Calculated properties

Formula & Space group & Case & Theory & Remark & Result & observed \\
\hline
rhombohedral TiNb$_{2}$AlC$_{3}$ & R3m & substitutional Ta impurity at the Nb site (Ta$_{\mathrm{Nb}}$) (6-fold site), 1-in-8 replacement & mBEEF & - & density of states within about 0.4 eV of the Fermi energy 0.428 states/eV per atom & - \\
HfZr$_{2}$TiS$_{8}$ & - & isolated sheet & HSE12 & - & calculated largest spacing between adjacent energy levels near the Fermi level 1.973 eV; calculated energy of the lowest unoccupied state relative to the highest occupied state 1.973 eV & - \\
monoclinic Sr$_{2}$Bi$_{2}$O$_{2}$Te$_{3}$ & C2/m & neutral antisite Te on the Bi sublattice (Te$_{\mathrm{Bi}}$), relative to the pure elements, supercell of 27 atoms & PBEsol & - & defect formation energy 1.4 eV & - \\
tetragonal In$_{2}$SbBi(110) surface & I$\bar{4}$2d & 9.4 Å thick film & r²SCAN & - & ionization potential 4.5 eV & - \\
monoclinic NiAg$_{4}$Al$_{5}$ & Pm & neutral vacancy on the Al sublattice (V$_{\mathrm{Al}}$) (site 4 of 5), 40-atom simulation cell & PBEsol & - & density of states within about 0.4 eV of the Fermi energy 0.304 states/eV per atom & - \\
orthorhombic Hf$_{2}$Ga$_{2}$Al & Fdd2 & neutral antisite Al on the Hf sublattice (Al$_{\mathrm{Hf}}$), 30-atom simulation cell & r²SCAN & - & mean radial displacement of the defect's first coordination shell (positive outward) -0.004 angstrom; largest displacement magnitude among host-lattice atoms 0.105 angstrom & - \\
Si2C & Cm & N substituting for C (site 3 of 4), 8.33% N & PBEsol & - & density of states within about 0.4 eV of the Fermi energy 0.161 states/eV per atom & - \\
Rb2CaCl2I2 & I4/mmm & - & evGW@r²SCAN & - & calculated largest spacing between adjacent energy levels near the Fermi level 7.033 eV; calculated energy of the lowest unoccupied state relative to the highest occupied state 7.033 eV & - \\
orthorhombic tantalum(V) oxide (Ta$_{2}$O$_{5}$) & Cmmm & substitutional C impurity at the O site (C$_{\mathrm{O}}$) (site 1 of 3), 1-in-20 replacement & r²SCAN+D3(BJ) & - & total spin magnetic moment of the cell 2 μB; maximum spin magnetic moment on a single atom 1.089 μB & - \\
CaTi2In2Ga2 & Imm2 & - & r²SCAN & - & compression modulus 81 GPa & - \\
orthorhombic TiSnS$_{3}$Se & Imm2 & - & HLE17 & - & density of states within about 0.4 eV of the Fermi energy 0.179 states/eV per atom & - \\
monoclinic Ni$_{6}$AlCu & C2/m & - & HISS & - & net magnetization 0.5 μ_B/atom & - \\
orthorhombic Ag$_{2}$Te$_{3}$(001) surface & Immm & 9.9 Å thick film & HSE06 & - & calculated band gap 0.0 eV & - \\
rhombohedral rubidium trichlorostannate (RbSnCl$_{3}$) & R$\bar{3}$ & neutral antisite Sn on the Cl sublattice (Sn$_{\mathrm{Cl}}$), 30-atom simulation cell & DD-RSH-CAM & - & calculated energy of the lowest unoccupied state relative to the highest occupied state 2.541 eV; total spin magnetic moment of the cell 1 μB; maximum spin magnetic moment on a single atom 0.321 μB & - \\
trigonal SnSi$_{3}$C$_{2}$Ge$_{2}$ & P3m1 & neutral antisite Ge on the Si sublattice (Ge$_{\mathrm{Si}}$) (site 1 of 6), 48-atom simulation cell & r²SCAN & - & mean radial displacement of the defect's first coordination shell (positive outward) 0.060 angstrom; largest displacement magnitude among host-lattice atoms 0.060 angstrom & - \\
orthorhombic In$_{3}$Ga$_{2}$Al$_{3}$N$_{8}$ & Cmm2 & substitutional Pb impurity at the Ga site (Pb$_{\mathrm{Ga}}$) (site 2 of 2), 1-in-4 replacement & HSE06 & - & calculated largest spacing between adjacent energy levels near the Fermi level 1.369 eV; calculated energy of the lowest unoccupied state relative to the highest occupied state 0.000 eV & - \\
orthorhombic tin(II) oxide (SnO) & Pca2$_{1}$ & isolated sheet, 2-layer & HSE06 & - & calculated lowest direct band-gap energy E$_{dir}$ 2.954 eV; hole effective mass (harmonic mean over directions) 2.016 m_0 & bulk SnO (P4/nmm): smallest direct gap 2.27 eV \\
orthorhombic Sr$_{2}$SiS$_{4}$ & Ama2 & neutral vacancy on the Si sublattice (V$_{\mathrm{Si}}$), relative to the pure elements, supercell of 28 atoms & MACE-MPA-0 (machine-learned potential) & - & defect formation energy 4.4 eV & - \\
tetragonal VCoPt$_{14}$ & P4/mmm & - & EV93 & - & density of states within about 0.4 eV of the Fermi energy 1.213 states/eV per atom; spin polarization ratio near the Fermi energy -6.28 %; maximum spin magnetic moment on a single atom 2.157 μB & - \\
monoclinic Cd$_{3}$Zn$_{2}$Se$_{4}$Te & Cm & neutral vacancy on the Cd sublattice (V$_{\mathrm{Cd}}$) (site 3 of 3), relative to the pure elements, supercell of 30 atoms & PBEsol & - & defect formation energy 1.6 eV & - \\
tetragonal B$_{5}$N$_{4}$P(100) surface & I$\bar{4}$ & 12.1 Å thick film & PBEsol & - & ionization potential 5.5 eV & - \\
trigonal InGa$_{3}$Al$_{2}$N$_{6}$(10$\bar{1}$0) surface & P31m & 4.8 Å thick film & N12-SX & - & calculated lowest direct band-gap energy E$_{dir}$ 2.699 eV & - \\
orthorhombic Bi$_{2}$Al$_{4}$O$_{9}$ & Pbam & substitutional Ti impurity at the Bi site (Ti$_{\mathrm{Bi}}$), 1-in-4 replacement & r²SCAN+D3(BJ)-ATM & - & substitution energy -2.9 eV & - \\
tetragonal YRu$_{2}$Ga$_{2}$B & P4/mmm & substitutional Pt impurity at the Ru site (Pt$_{\mathrm{Ru}}$), 1-in-8 replacement & BLYP & doubtful: it includes the strain energy of another functional's geometry & substitution energy 0.1 eV & - \\
trigonal Hf$_{2}$TaC$_{2}$N(11$\bar{2}$0) surface & P3m1 & 6.4 Å thick film & r²SCAN+SOC & - & density of states within about 0.2 eV of the Fermi energy 0.409 states/eV per atom & - \\
tetragonal Sc$_{2}$ZrPd & P4/mmm & - & PBEsol & - & formation energy from the elements -0.4 eV atom⁻¹ & - \\
Ni2Sn3 & R-3c & - & r²SCAN & - & density of states within about 0.2 eV of the Fermi energy 0.450 states/eV per atom & - \\
hexagonal SrPdIn & P$\bar{6}$2m & - & PBEsol & - & compression modulus 61 GPa & - \\
monoclinic Y$_{6}$BiSe$_{5}$ & C2/m & neutral interstitial B atom (B$_{\mathrm{i}}$), relative to the pure elements, supercell of 36 atoms & PET-OMat-S (machine-learned potential) & - & defect formation energy 2.6 eV & - \\
orthorhombic Ba$_{3}$Cu$_{2}$Fe$_{2}$O$_{5}$Se$_{2}$ & Fmmm & - & HSE06 & not the ground state & density of states within about 0.4 eV of the Fermi energy 0.044 states/eV per atom; spin polarization ratio near the Fermi energy -76.94 %; maximum spin magnetic moment on a single atom 4.060 μB & - \\
orthorhombic Ti$_{4}$SiN$_{2}$ & Cmcm & - & PBEsol & - & density of states within about 0.4 eV of the Fermi energy 0.508 states/eV per atom & - \\
monoclinic WMoS$_{2}$Te$_{2}$ & P2/m & isolated sheet, 1-layer slab & PET-OMAD-S+D3(BJ) (machine-learned potential) & - & formation energy from the elements -0.4 eV atom⁻¹ & - \\